DFT results

r²SCAN predicts that KTl2AlF6 (No. 225) has a density of 6.03 g/cm3, an energy above the convex hull of competing phases of -6 meV/atom and a cohesive energy of 4.36 eV/atom.